Compound & Space group & System & Method & Result \\
\hline
cubic CdTe & - & (111) biaxial strain, ε = +2% & vdW-DF2 & E_strained − E_unstrained 4.389 meV per atom; average in-plane stress (tensile positive) 0.980 GPa \\
Ag2KCl3 & #71 & - & r2SCAN meta-GGA & m_h* (harmonic average over directions) 1.141 m0 \\